Simulation summary

Crystal  Symmetry  Theory  Remark  ⟨vF⟩ [10⁵ m/s]
TiTaCu2  P-6m2  HSE  doubtful  3.664
alpha-NiS  P63/mmc  DFT-LDA  doubtful  3.625
RhPtZnGa  Pmmm  MS0  doubtful  5.857
Au2PdIn  I-4m2  r²SCAN  doubtful  9.362
Au2SbTe  P-6m2  r²SCAN+SOC  doubtful  8.570
AlGa2Ge  P4/mmm  DFT-LDA  doubtful  11.26
Pd3Au  Cmmm  GGA-PBEsol  doubtful  2.760
Zr3Te  P4/mmm  r²SCAN  doubtful  3.244